First-principles data

1. Mo(CO)6 adsorbed at the hydroxylated (111) facet of bixbyite-structured In2O3 bearing 3.4 bridging OH groups per nm², adsorbed without dissociation, 0.56/nm²: r2SCAN+rVV10 shortest bond length between an O atom of the adsorbate and an In atom of the surface 2.20 Å, shortest bond length between an C atom of the adsorbate and an O atom of the surface 1.37 Å, shortest hydrogen bond donated by surface O-H groups, H···O distance 2.07 Å, largest change in d(Mo–C) from the free to the adsorbed molecule 0.197 Å, largest change in d(C–O) from the free to the adsorbed molecule 0.121 Å